Simulation summary

When an In atom (bonded to 6 O; 2.58 Å from the defect) at interstitial H (charge +1; as a hydroxyl; nearest metals In at 2.6 Å, Zn at 2.6 Å, In at 2.6 Å, Ga at 2.7 Å and Zn at 2.9 Å) in amorphous InGaZnO4 (cooled at 3 K/ps) is calculated with HSE06 on r²SCAN geometries (remark: such values missed their lab check, which had only other elements; a learned potential made the glass; includes a lasting rearrangement of the glass), the C_Q (e²qQ/h) of ¹¹⁵In is 232 MHz.
When an In atom (bonded to 6 O; to 5 O without the defect; 3.41 Å from the defect) at an O vacancy (charge 0; the missing O was bonded to 1 In, 1 Ga and 1 Zn; nearest metals Ga at 1.5 Å, Zn at 1.6 Å, In at 2.1 Å, In at 3.2 Å and In at 3.4 Å) in amorphous multicomponent oxide with In, Ga and Zn cations in a mole ratio of 4:2:3 is calculated with r²SCAN (remark: such values missed their lab check, which had only other elements; a learned potential made the glass), the C_Q (e²qQ/h) of ¹¹⁵In is 235 MHz and the η_Q is 0.63.